Simulation summary

NO* → N* + O* on Ir(100) was studied in rev-vdW-DF2, where its transition-state N–O bond length for the bond being broken equals 1.64 Å, its ν‡ (magnitude of the imaginary frequency, fixed slab) equals 398 cm-1, its net Bader charge of the adsorbate at the transition state equals -1.02 e and its ΔE_ZPE‡ for the forward reaction equals -0.05 eV.